Calculated properties

Within hybrid DFT (HSE06), a (100) slab of Pd-Cu-In compound Pd8Cu2In (C2/m) (t_film = 13.2 Å) (remark: doubtful: it includes the strain energy of another functional's geometry) is found to have a surface energy γ of 1.5 J/m2.